Computed values

We ran r²SCAN on Ca₃Au₃Zn (C2/m) and found that its resistivity times mean free path along worst axis is 27.9 ×10⁻¹⁶ Ω m². We ran r²SCAN on BaSn(PO4)2 (C2/m) and found that its mean Bader charge (Ba) is 1.72 e, its mean Bader charge (Sn) is 2.75 e, its mean Bader charge (P) is 3.89 e and its mean Bader charge (O) is -1.53 e. We ran r²SCAN on Ca2Al3 (Fdd2) and found that its width of hyperbolic range is 0.00 eV and its mean interband ε2 from 800 to 2500 nm is 46. We ran r²SCAN on Sc₆InP₂S₃ (C2/m) and found that its permittivity at 633 nm (ε1) is 0.32 and its permittivity at 633 nm (ε2) is 12. We ran r²SCAN on Sc2Pd2Ag (P4/mbm) and found that its volume is 18.4 Å³/atom. When monoclinic double perovskite Sr₂HoSbO₆ is calculated with r²SCAN, the bulk over shear modulus is 1.85, the longitudinal sound speed is 6.22 km/s, the transverse sound speed is 3.49 km/s, the mean sound speed is 3.88 km/s, the Debye temperature is 480 K and the minimum lattice thermal conductivity is 1.3 W/(m K). We ran r2SCAN+rVV10 shifted to the HSE06 gap on C₅H₁₆NO₅P (P1̄) and found that its refractive index at long wavelengths is 1.54, its electronic permittivity is 2.37, its refractive index at 589 nm is 1.55, its birefringence at long wavelengths is 0.023, its birefringence at 589 nm is 0.023 and its Abbe number is 83. We ran r2SCAN+U+rVV10 on MnAlCl5 (C2/c) and found that its energy above hull is 60 meV/atom and its density is 2.38 g/cm³. We ran r2SCAN+U on Na3CrCl6 (P-31c) and found that its site moments (Cr) is 2.76 μB. When Mg8IrCu2 (C2/m) is calculated with r²SCAN, the absorption of a small sphere in water (400 to 700 nm) is 16 μm²/μm³ and the absorption of a small sphere in water (700 to 1350 nm) is 3.3 μm²/μm³. We ran r²SCAN on ScIr₅Al₄ (P4/mmm) and found that its mean Bader charge (Sc) is 1.61 e, its mean Bader charge (Ir) is -2.14 e and its mean Bader charge (Al) is 2.27 e. When Cs₃Ca₂NpS₆ (C2/m) is calculated with r2SCAN+rVV10, the formation energy is -1.86 eV/atom.